Computed values

We ran LDA on AgCd2GaS4 (silver cadmium gallium sulfide) in I-42m, no. 121 and found that its second-order elastic constant C33 is 84.78 GPa, its second-order elastic constant C44 is 27.93 GPa, its polycrystalline Poisson's ratio ν (Hill average) is 0.368, its polycrystalline longitudinal sound velocity is 4.458 km/s, its transverse sound velocity v_t of the polycrystalline aggregate is 2.037 km/s and its elastic-constant Debye temperature T_D is 242.5 K.